Simulation summary

compound	space group	case	theory	remark	result
CaPtGe	P2₁3	-	GAM	-	density of states N(E) averaged over approximately EF ± 0.4 eV 0.377 states/eV per atom
Li4OBr2	I4/mmm	Mg substituting for Li (10-fold site), 1 in 36	rMS-RPBEl	-	calculated largest gap near EF 4.187 eV; calculated E_gap (HOMO-LUMO) 0.342 eV
Pd₇AlGe₂	I4/mmm	-	r2SCAN meta-GGA	-	density of states N(E) averaged over approximately EF ± 0.4 eV 0.290 states/eV per atom
Ba2CaB2Se6	C2/m	-	PET-OMAD-S (machine-learned potential)	-	K0 34 GPa
Nb2MnSi2	P4/mbm	(100) surface, 12.6 Å film	r²SCAN+rVV10	not the ground state	work function Φ 3.93 eV
Nb₄AlB (101) surface	P4/mcc	d_slab = 5.8 Å	HSE12	-	calculated band-gap energy 0.00 eV
HfZrV₄	F4̄3m	W-on-Hf substitution (W_Hf), substituted fraction x = 1/4	DFT-LDA	-	density of states N(E) averaged over approximately EF ± 0.4 eV 1.711 states/eV per atom
MnNiSe2	P-3m1	(10-10) surface, 6.3 Å film	r2SCAN meta-GGA	-	density of states N(E) averaged over approximately EF ± 0.2 eV 0.559 states/eV per atom; spin polarization near EF 22.23 %; largest on-site spin moment 4.378 μB
Ti2Se3	R-3c	(10-11) surface, 10.3 Å film	PET-OMAD-S (machine-learned potential)	-	surface energy per unit area 0.91 J m⁻²
MgSn₂HgTe₄	P2/m	neutral Li interstitial (Liᵢ), cell size N_atoms = 32	r2SCAN meta-GGA	-	maximum host-atom displacement Δr_max 0.262 angstrom
K₄SrCd₃Bi₄	I4̄2m	-	r2SCAN meta-GGA	-	polycrystalline shear modulus in the Voigt-Reuss-Hill approximation 10.71 GPa; aggregate Young's modulus Y (VRH) 27.29 GPa; excess enthalpy over a mechanical mixture of P4/nmm KSrBi and P4/nmm KCdBi -6.472 meV per atom; VRH Poisson's ratio 0.274; isotropic aggregate VP 2.531 km/s; polycrystalline shear wave velocity 1.413 km/s
YAuO (100) surface	P4/nmm	d_slab = 7.6 Å	DFT (PBEsol)	-	EA 3.32 eV
Ni₃Fe (100) surface	P4/nmm	d_slab = 6.1 Å	HSE06 hybrid DFT	-	work function Φ 4.09 eV
CaMgPt₂Al	-	(100)-oriented slab, thickness: approx. 10 Å	HSE06 hybrid DFT	doubtful	density of states N(E) averaged over approximately EF ± 0.2 eV 0.343 states/eV per atom
Sc₂S₃ (001) surface	Fddd	d_slab = 16.4 Å	r2SCAN meta-GGA	-	EA 4.21 eV
Mg₃Ru	I4/mmm	neutral vacant Ru site (Va_Ru), 32-atom cell, Ru-rich growth conditions	vdW-DF3-opt2	doubtful: it includes the strain energy of another functional's geometry	formation energy 0.31 eV
KLiCu₂Br₄ (001) surface	I222	d_slab = 12.5 Å	DFT (PBEsol)	-	ionisation energy 5.35 eV
alpha′-Ga₂S₃	Cc	Sb-on-S substitution (Sb_S) (site 1 of 3), substituted fraction x = 1/24	optB88-vdW	-	total spin magnetic moment of the cell 0.999 μB; largest on-site spin moment 0.505 μB
Ba₃CaMg₄P₄H₄	I4mm	-	r2SCAN meta-GGA	-	hole effective mass (harmonic mean over directions) 1.489 m_0; excess enthalpy over a mechanical mixture of P4/nmm BaMgPH and P4/nmm CaMgPH 8.290 meV per atom
Cd₃ZnS₄	P3m1	Te-on-S substitution (Te_S) (site 5 of 8), substituted fraction x = 1/24	r2SCAN meta-GGA	-	unit-cell edge length a 4.084 angstrom; unit-cell parameter c 26.88 angstrom; average bond length at the dopant site (4 nearest neighbors) 2.644 angstrom; ΔV/V (per-atom volumes) 1.497 %
GaAl6PAs6	R3m	neutral As vacancy (site 2 of 6), 42-atom cell	r2SCAN meta-GGA	doubtful	total spin magnetic moment of the cell 1 μB
Fe₅B₂Ga	I4/mcm	-	PBEsol+DMFT	-	calculated band-gap energy 0.00 eV
AuAgIn	I4mm	-	r²SCAN-L	-	density of states N(E) averaged over approximately EF ± 0.2 eV 0.300 states/eV per atom; mean magnitude of the group velocity on the Fermi surface 11.58 10⁵ m/s
CuAg₃Zn₂Si₂S₈	C2	-	HSE06 hybrid DFT	-	avg. distance from Cu to its 4 NNs 2.371 angstrom; avg. distance from Ag to its 4 NNs 2.561 angstrom